## Br atom transfer from adsorbed SiBr3N(CH3)2 to the Si-terminated C54-TiSi2(111) surface, leaving SiBr2N(CH3)2*
RPBE//rev-vdW-DF2 results
remark: not checked against measurements
reaction energy for separately adsorbed reactants and products: -0.72 eV

## reaction MoBr* → Mo* + Br* on Mo/N-terminated β-Mo2N(001)
RPBE//rev-vdW-DF2 results
remark: this method puts whole depositions too far uphill
reaction energy for separately adsorbed reactants and products: 0.60 eV